First-principles data

Crystal, Symmetry, System, Functional, Remark, ΔH_f [eV/atom], measured
Ta2Si3Ge, Amm2, -, PBEsol, -, -0.43, -
Cd4SSe2Te, P3m1, P3m1 order with 10% unlike pairs, PBEsol, -, -0.51, -
WCrP4 (tungsten chromium phosphide), "Cm, No. 8", -, r2SCAN, doubtful: it includes the strain energy of another functional's geometry, -0.34, -
ordered Sn0.5Si0.5O2, "Imm2, No. 44", -, PBEsol, -, -2.07, -
ordered RbBr0.5Cl0.5, "P4/mmm, No. 123", -, PET-MAD-S 1.6 (machine-learned potential), -, -2.14, -
ordered Sb2Se1.5Te1.5, "C2/m, No. 12", -, PET-OMAD-S (machine-learned potential), doubtful: it includes the strain energy of another functional's geometry, -0.17, -
Ag4In4Se7S, R3m, -, SevenNet-l3i5 (machine-learned potential), -, -0.33, -
ZrWO2 (zirconium tungsten oxide), "P-6, No. 174", -, PBE, -, -1.42, -
YP2 (yttrium phosphide), "P6/mmm, No. 191", -, PBE, doubtful: it includes the strain energy of another functional's geometry, -0.74, -
Ga3Al3N5P, "Cm, No. 8", -, PET-OMAD-S (machine-learned potential), -, -0.79, -
NbNCl, "Pmn2_1, No. 31", -, TPSS, doubtful: it includes the strain energy of another functional's geometry, -0.95, -
Nb2Si4C3Ge3, P3m1, -, PBEsol, -, 0.20, -
PdNiGeSi, "Pmm2, No. 25", -, PBEsol, -, -0.41, -
MgSb2O5, Cmcm, -, SCAN, doubtful: it includes the strain energy of another functional's geometry, -1.72, -
LuGe2TaO6, "Fm-3m, No. 225", -, vdW-DF-C09, doubtful: it includes the strain energy of another functional's geometry, -2.18, -
GeSi4C7, "P-6, No. 174", -, MACE-MPA-0 (machine-learned potential), doubtful: it includes the strain energy of another functional's geometry, 0.53, -
ScPb2TaO6 (scandium lead tantalum oxide), "P4/mmm, No. 123", -, LAK, doubtful: it includes the strain energy of another functional's geometry, -2.68, -
ZrCl (zirconium chloride), "R-3m, No. 166", -, LDA, -, -1.52, "formation enthalpy = -63 kcal/mol (single crystal, 298.15 K)"
ordered Cd0.2Zn0.8S, "P3m1, No. 156", -, PBEsol, -, -0.75, -
Al5N3As2, "I-4m2, No. 119", -, PBE, -, -0.72, -
Cs2SnGeBr6, "P4/m, No. 83", -, WC, -, -1.45, -
Al2PbSnO6 (aluminum lead tin oxide), "P4/mmm, No. 123", -, vdW-DF-C09, -, -0.74, -
MgPb4Se2Te3, "I-4m2, No. 119", -, LDA, doubtful: it includes the strain energy of another functional's geometry, -0.31, -
ZrV3N4 (zirconium vanadium nitride), "Cmmm, No. 65", -, PET-OMat-S (machine-learned potential), not the ground state, -1.16, -